First-principles data

Compound, Symmetry, System, Method, Remark, Result
monoclinic HfO₂, P2₁/c, "Ca_Hf-Liᵢ, charge -1, atom: Li with 5 O at 1.89 to 2.26 Å, 1 Ca at 2.33 Å and 1 Hf at 2.63 Å, part of the defect", r²SCAN, -, ground-state partial charge on lithium from Bader analysis 0.84 e
Nb₂N, P3̄1m, Li_Nb defect, r²SCAN, -, "QTAIM atomic charge q(Li) 0.86 e; Li site moment, m(Li) 0 Bohr magnetons; trace of the relaxation volume tensor -2.6 Å3; d_min(Li-N) 2.15 Å"
interstitially incorporated Li in amorphous Ta₅₀C₂₅N₂₅, -, "relaxation started from the biggest holes in the network, averaged over sites", r²SCAN, a learned potential made the glass, electrons lost by Li at its resting site (Bader analysis) 0.85 e; Bader volume of Li at its equilibrium site 2.8 Å3; magnetic moment of Li at rest (not at a saddle point) 0 Bohr magnetons; nearest-neighbour distance from Li at its equilibrium position 1.99 Å
V₂N, P3̄1m, Liᵢ defect, r²SCAN, -, "QTAIM atomic charge q(Li) 0.74 e; Li site moment, m(Li) 0 Bohr magnetons; trace of the relaxation volume tensor 5.5 Å3; d_min(Li-V) 2.17 Å; d_min(Li-N) 2.17 Å"